Calculated properties

When titanium(IV) chloride (P2/c) is calculated with PBE+D3(BJ) (remark: doubtful), the electron effective mass m* is 3.78 m_0. We ran PET-OMat-S (machine-learned potential) on TiSiC2 (P3m1) and found that its ΔHf is 0.29 eV per atom. When ordered Sn0.75Si0.25 (P3m1) is calculated with GFN1-xTB (tight binding), the V/N is 30.7 A^3/atom. We ran GGA-PBE on magnesium chromite (Cmc21) (+0.5% strain applied along the [001] axis) and found that its electron effective mass m* is 2.03 m_0.